Calculated properties

DFT-PBEsol gives SnGaBr5 (Immm) (remark: doubtful: the gap is so narrow that the bands may be crossed or inverted) a computed smallest direct gap of 0.974 eV.
DFT-r2SCAN gives Sn₄LiCsCl₁₀ (I422) a computed smallest direct gap of 3.325 eV.
DFT-HSE06 gives AlInCu₂O₄ (P2/m) (at 1.5 GPa) a computed smallest direct gap of 2.709 eV.
PBE0 gives rock-salt BaO (Fm-3m) a computed smallest direct gap of 4.028 eV. In experiments on it, the smallest direct gap is 3.98 eV (NaCl type, single crystal, 2 K, direct gap at X point).
r²SCAN+D3(BJ) predicts that PtHf₂Se₃Te₃ (Cm) (-0.8% uniaxial strain along [100]) has a computed smallest direct gap of 0.580 eV.
DFT-HSE06 predicts that Nb₂Na₂Se₃O (P3m1) has a computed smallest direct gap of 1.377 eV and a directional harmonic mean hole mass ⟨1/m_h*⟩⁻¹ of 0.602 m_e.
DFT-HSE06 predicts that TiZn₂Ag₄GeTe₈ (C2) has a computed smallest direct gap of 1.315 eV.
evGW0@PBEsol predicts that BiF3 (Cmcm) has a computed smallest direct gap of 7.245 eV and a 50th-percentile optical transition energy of 10.66 eV.